Computed values

[HISS] Rh2PdSi2 [#127]: theoretical VBM–CBM gap = 0.00 eV
[r²SCAN] RbLiZnO2 [#12], point defect Mg(Zn), 1-in-6 replacement: unit cell dimension a = 10.85 Å, cell length b = 3.381 Å, length of lattice vector c = 8.418 Å, mean dopant–neighbour distance over the 4 closest atoms = 1.983 Å, relative change in mean atomic volume = 0.312 %
[r2SCAN+D4] SrMgAg [#62], (001) face, 8.8 Å thick film: E_vac − E_F = 2.54 eV
[HSE06] MgZn3SSe3 [#8], (010) face, 6.0 Å thick film: theoretical VBM–CBM gap = 3.44 eV
[PBEsol] L12 TaRh3: density of electronic states g(E) within roughly 0.4 eV on either side of the Fermi level = 0.612 states/eV per atom
[HSE06+D3(BJ)] 3R-InSe, point defect Pd(In) (site 2 of 2), 1-in-14 replacement: theoretical largest energy gap near the Fermi level = 0.490 eV, theoretical highest occupied to lowest unoccupied eigenvalue gap = 0.000 eV, total spin magnetic moment of the cell = 1 μB, maximum site-projected spin moment = 0.387 μB; vs observed: undoped InSe (rhombohedral, R3m): band gap 1.32 eV (indirect)
[PBEsol] In2Al3GaP4As2 [#5]: atomic volume = 22.7 A^3/atom
[PBEsol] Fe5Pd7 [#12], (100) face, 13.2 Å thick film: magnetic moment = 1.42 Bohr magnetons per atom
[PBEsol] MgZn7S4Se4 [#1], neutral point defect V(Se) (site 2 of 4), 32-atom supercell, elemental reference states: energy of formation = 3.22 eV
[HSE06] Ti3Ag3S8 [#166], neutral point defect V(S) (next to 1 Ag and 3 Ti), supercell of 28 atoms (remark: doubtful: the average over energy may be far from the value at the Fermi level itself, and can even change the other way): density of electronic states g(E) within roughly 0.4 eV on either side of the Fermi level = 0.283 states/eV per atom
[HSEsol] Sc2CoGa, slab model of the (110) surface, thickness t ≈ 9 Å (remark: not the ground state): magnetic moment = 0.20 Bohr magnetons per atom
[rMGGAC] ZrPdTe4 [#164]: density of electronic states g(E) within roughly 0.4 eV on either side of the Fermi level = 0.327 states/eV per atom
[PBEsol] BeZnGe2As4 [#82], (100) face, 11.0 Å thick film: conduction band minimum below the vacuum level = 4.38 eV
[r2SCAN+SOC] TiNi2ZnAl4 [#139], vanadium incorporated on the titanium sublattice, 1-in-4 replacement: density of electronic states g(E) within roughly 0.4 eV on either side of the Fermi level = 0.375 states/eV per atom
[r²SCAN] K2PbZrSe4 [#10], point defect Sr(K) (site 1 of 2), 1-in-8 replacement: unit cell dimension a = 7.443 Å, cell length b = 4.153 Å, length of lattice vector c = 7.770 Å, mean dopant–neighbour distance over the 6 closest atoms = 3.291 Å, relative change in mean atomic volume = -1.537 %
[HSE06] Ti2Ir6B [#123], point defect Ru(Ir) (13-fold site), 1-in-24 replacement (remark: doubtful: it includes the strain energy of another functional's geometry): substitutional energy = 0.15 eV
[HISS] CaAg2In, (10-10) film, about 8 Å thick (on the ordered crystal's own axes), with Cd for the outermost Ag: density of electronic states g(E) within roughly 0.2 eV on either side of the Fermi level = 0.362 states/eV per atom
[N12] YSc2In3N6 [Pmm2], neutral In vacancy (site 3 of 3), 24-atom cell (remark: doubtful: the moment doesn't fit the electron count, so bands are partly filled on this k-mesh): theoretical largest energy gap near the Fermi level = 1.335 eV, theoretical highest occupied to lowest unoccupied eigenvalue gap = 0.000 eV
[HSE06] Mn2Fe [C2/m], (100) surface, 17.3 Å film: density of electronic states g(E) within roughly 0.2 eV on either side of the Fermi level = 0.686 states/eV per atom
[r²SCAN] WMn2Si [#225], point defect Nb(W), 1-in-8 replacement: density of electronic states g(E) within roughly 0.4 eV on either side of the Fermi level = 0.530 states/eV per atom
[r2SCANh] chalcopyrite AgInTe2, point defect Gd(Ag), 1-in-8 replacement: total spin magnetic moment of the cell = 7 μB, maximum site-projected spin moment = 7.139 μB
[HSEsol] MAX-phase Hf2AlC: theoretical VBM–CBM gap = 0.00 eV
[revPBE0] zinc-blende InP [F-43m]: theoretical largest energy gap near the Fermi level = 2.064 eV, theoretical highest occupied to lowest unoccupied eigenvalue gap = 2.064 eV; vs observed: band gap 1.35 eV (300 K)
[HSE06] Cs2CaCd2O4 [#12], point defect S(O) (6-fold site), 1-in-12 replacement: substitutional energy = 0.87 eV